Simulation summary

monoclinic FeNiP (Pm, no. 6); PET-OMat-S (machine-learned potential); shear modulus (Hill average) 78.61 GPa; Young's modulus (Hill average) 208.4 GPa; Poisson's ratio (Hill average) 0.326; longitudinal speed of sound in a polycrystal 6.457 km/s; transverse speed of sound in a polycrystal 3.281 km/s; elastic Debye temperature 491.8 K
GaLuO3 (R3); PET-MAD-S 1.6 (machine-learned potential); shear modulus (Hill average) 65.27 GPa; Young's modulus (Hill average) 171.5 GPa; elastic constant C11 315.3 GPa; elastic constant C12 126.2 GPa; elastic constant C13 78.79 GPa; elastic constant C33 219.1 GPa
orthorhombic In$_6$P$_5$As (Pmm2, no. 25); GFN1-xTB (tight binding); shear modulus (Hill average) 21.89 GPa; Young's modulus (Hill average) 59.05 GPa
tetragonal RbYCdN$_2$ (P$\bar{4}$m2, no. 115); PET-MAD-S 1.6 (machine-learned potential); shear modulus (Hill average) 20.99 GPa; Young's modulus (Hill average) 53.90 GPa; elastic constant C11 99.16 GPa; elastic constant C12 51.39 GPa; elastic constant C13 11.04 GPa; elastic constant C33 58.16 GPa
rhombohedral RuNbN$_2$ (R$\bar{3}$m, no. 166); MACE-MPA-0 (machine-learned potential); shear modulus (Hill average) 39.07 GPa; Young's modulus (Hill average) 111.9 GPa; elastic constant C11 307.0 GPa; elastic constant C12 260.3 GPa; elastic constant C13 219.8 GPa; elastic constant C33 473.1 GPa
CuAu-ordered Ga$_{0.5}$Al$_{0.5}$N; PET-MAD-S 1.6 (machine-learned potential); shear modulus (Hill average) 121.4 GPa; Young's modulus (Hill average) 302.5 GPa; elastic constant C11 400.1 GPa; elastic constant C12 43.21 GPa; elastic constant C13 151.5 GPa; elastic constant C33 291.4 GPa
In2AlN3 (P-3m1); PBE; shear modulus (Hill average) 105.0 GPa; Young's modulus (Hill average) 264.7 GPa; elastic constant C11 334.3 GPa; elastic constant C12 129.7 GPa; elastic constant C13 83.47 GPa
tetragonal Nb$_2$Cu (P4/mmm, no. 123), lattice fixed to that of Ga$_2$Cu; PET-OMat-S (machine-learned potential); shear modulus (Hill average) 37.29 GPa; Young's modulus (Hill average) 105.4 GPa; elastic constant C11 262.4 GPa; elastic constant C12 153.5 GPa; elastic constant C13 186.9 GPa; elastic constant C33 229.1 GPa